- CuRhF6 (R-3): PBEsol maximum spin magnetic moment on a single atom 0.756 μ_B
- RbCrVCl6 (P-31c, trigonal), biaxial ε∥ = +1.5%, (0001) plane: r²SCANh maximum spin magnetic moment on a single atom 3.050 μ_B